{"compound": "SiIOC(CH3)(CHC(CH3)(O)) adsorbed on Ni/Si-terminated NiSi(010) (axes b < a < c)", "method": "rev-vdW-DF2", "longest intra-adsorbate C-O bond length [Å]": 1.54, "O–Si bond length in the adsorbate [Å]": 1.96, "Si–I bond length in the adsorbate [Å]": 2.51}